When Cd5S3Se2 (R3m, #160) is calculated with DFT-PBEsol, the m_e* is 0.08 m0.

When SnSiO4 (P-421m, #113) is calculated with DFT (LDA), the m_e* is 0.29 m0.

We ran DFT-PBEsol on SiGe (Imm2, #44) (+1% biaxial strain in the (010) plane) and found that its m_e* is 0.25 m0.

We ran rev-vdW-DF2 on SnGeS2 (Pmc21, #26) (on the lattice of SnGeSe2) (remark: doubtful) and found that its m_e* is 0.35 m0.

We ran LAK on ZrSiC2 (R3m) and found that its m_e* is 0.75 m0.

When cubic perovskite CaHfO3 is calculated with rev-vdW-DF2, the m_e* is 0.51 m0.

When γ-GaSe (R3m) (+2% biaxial strain in the (0001) plane, other dimensions held) is calculated with DFT-r2SCAN, the m_e* is 0.13 m0. As measured, unstrained GaSe (phase not stated) has an electron mass of 1.6 m_e (along c).

We ran DFT-PBEsol on InF3 (Pm-3m, #221) (-3.6% biaxial strain in the (001) plane, other dimensions held) and found that its m_e* is 0.43 m0.

We ran DFT-PBE on YNbO4 (Cmmm) (at 12 GPa) and found that its m_e* is 0.82 m0.

We ran DFT-r2SCAN on W3MoO12 (P4mm, #99) (remark: doubtful) and found that its m_e* is 0.26 m0.

When FeAsS (P21/c) is calculated with DFT (LDA) (remark: doubtful), the m_e* is 2.95 m0.

We ran DFT-r2SCAN on GeC7 (P-43m, #215) (-1% biaxial strain in the (001) plane) and found that its m_e* is 0.41 m0.